Simulation summary

1. orthorhombic Ni2TaTe2 in Pnma, No. 62: r2SCAN meta-GGA theoretical density 8.84 g/cc, signed distance to the hull of all other phases (positive above) 12 meV atom⁻¹, cohesive energy 4.75 eV per atom, DOS(EF) 0.49 per eV per atom
2. hexagonal Au2Bi3NiTl3 in P-62m, No. 189: r2SCAN meta-GGA theoretical density 12.41 g/cc, signed distance to the hull of all other phases (positive above) 53 meV atom⁻¹, cohesive energy 2.72 eV per atom, DOS(EF) 0.26 per eV per atom
3. monoclinic As4Sn5Sr in P2/m, No. 10, H interstitial: r2SCAN meta-GGA H binding energy (one added atom) -0.76 eV, excess volume of the cell with one added H atom over the pristine cell 7.8 Å3, change in total cell magnetisation on addition of one hydrogen atom 0.00 μB
4. tetragonal Al4Li2MgTe8 in P-4, No. 81: r2SCAN+rVV10 G-modulus 15 GPa, Young's modulus E 38 GPa